First-principles data

r2SCAN+U run on Mn5Sb(PO4)6 in P1 finished: effective electron mass at 7° to the [10−1] direction = 1.7 m₀, effective electron mass at 8° to the [101] direction = 3.3 m₀, m_e* (⊥ ac) = 23 m₀
r²SCAN run on Ag2TaNbO6 in P2_12_12 finished: electron effective mass along b = 0.37 m₀, electron m* (∥ a) = 0.75 m₀, conduction-band effective mass along c = 0.88 m₀
r²SCAN run on BiGaHfO5 in C2/c finished: effective electron mass at 4° to the [101] direction = 0.57 m₀, [10−1]-direction electron mass = 1.9 m₀, electron effective mass along b = 2.0 m₀
r²SCAN run on LiHgPS4 in I-4 finished: m_e* in the ab plane = 0.54 m₀, conduction-band effective mass along c = 0.65 m₀